Calculated properties

r2SCAN+rVV10 run on monoclinic HgPbCsBr₅ in C2/c, no. 15 finished: volume = 38.9 Å³/atom
DFT-r2SCAN run on orthorhombic MnLa₂C₄ in Ibam, no. 72 finished: volume = 15.8 Å³/atom
DFT-r2SCAN run on rhombohedral Y₂H₄S in R3̄m, no. 166 finished: volume = 11.9 Å³/atom
DFT-r2SCAN run on Sc4FePt3 in P4/mmm finished: volume = 17.4 Å³/atom
DFT-r2SCAN run on monoclinic Ba₄Ge₂O in P2₁/m, no. 11 finished: volume = 34.8 Å³/atom
r2SCAN+U run on trigonal CeCaRbBr₆ in P3̄1c, no. 163 finished: volume = 40.6 Å³/atom
DFT-r2SCAN run on Ca2NiRhZn in Imm2 finished: volume = 19.4 Å³/atom
r2SCAN+rVV10 run on monoclinic osmium oxytetrafluoride in P2₁/c, no. 14 finished: volume = 13.2 Å³/atom